DFT results

We ran r2SCAN on HSE06 geometries on Mg on Hf's site next to Mg on Hf's site in HfO2 (Pca21) (charge -1, spin 1/2, about C1 symmetry, nucleus: Hf with 7 O at 2.06 to 2.28 Å, 4.14 Å from the atom with the most spin) (remark: this charge is never the stable one; the electron may be partly the host's own) and found that its local spin population from Voronoi analysis is 0.000 electrons.